Simulation summary

1. Ti₄NbBi₄ (I4/m), (110) slab, terminated by Bi over Ti: r2SCAN work function 4.20 eV